Formula & System & Theory & Remark & lg(r/s⁻¹) per free surface site, gas → TS, 1 Torr, 400 °C & lg(r/s⁻¹) per free surface site, gas → TS, 1 Torr, 600 °C & lg(r/s⁻¹) per free surface site, gas → TS, 1 Torr, 800 °C & lg(r/s⁻¹) per free surface site, gas → TS, 1 Torr, 1000 °C & log10 of the surface reaction rate constant in s⁻¹, starting from the adsorbed state, at 400 °C & log10 of the surface reaction rate constant in s⁻¹, starting from the adsorbed state, at 600 °C \\
\hline
clean Si(001) 2×1 & reaction SbH3(g) → SbH2* + H* (dissociative adsorption) at the two atoms of one dimer (bare Si and bare Si), 2.36 nm² simulation cell & transition-state theory on RPBE//r2SCAN+rVV10 & r2SCAN+rVV10 missed its lab check on barriers; a lower path may exist & 1.1 & 1.5 & 1.7 & 1.9 & 9.4 & 10.2 \\